r2SCAN predicts that Sn_Al at the Σ3 (112)[1-10] STGB in CsCl-type RuAl (substitutional at the most compressed Al site, one solute per 0.87 nm²) (remark: not checked against measurements; the host has moments that may be an artifact) has an energy of the segregated solute minus that of the solute on a substitutional site in bulk RuAl of 0.04 eV.